Calculated properties

[r2SCAN-D4//ωB97X-D3(BJ)] the gas-phase abstraction Ru(Me-amd)2(CO)2 + H → Ru(CH3NC(CH2)NCH3)(Me-amd)(CO)2 + H2, Me-amd: N,N'-dimethylacetamidinate (remark: the same calculation in ωB97M-V missed its lab check on activation energies): 298 K activation enthalpy for the doublet channel measured from the separated-reactant asymptote = -2.6 kJ/mol